[DFT-r2SCAN] Y₂GeSi (111) surface (P2₁/m, no. 11): surface energy = 1.08 J/m2
[DFT-r2SCAN] Ti₇PdSi₁₆O₄₈ (100) surface (P2, no. 3): surface energy = 0.79 J/m2
[DFT-r2SCAN] ZrSb₂O₇ (110) surface (C2/c, no. 15), another cut: surface energy = 1.34 J/m2
[RPBE] BiSn₄In (112) surface (C2/m, no. 12): surface energy = 0.16 J/m2
[r²SCAN+rVV10] YLa₃₁CTe₂₃ (112) surface (P1, no. 1) (remark: perhaps lowered by a distortion): surface energy = 0.89 J/m2
[DFT-r2SCAN] OsSi (Pm-3m), (211) surface: surface energy = 2.20 J/m2
[r²SCAN+rVV10] As₂₃Te₂S₂₄Br₂₃ (101̄) surface (P1, no. 1) (remark: may be polar): surface energy = 0.26 J/m2
[DFT-r2SCAN] NiNbO4 (C2/m), (60-1) surface: surface energy = 0.78 J/m2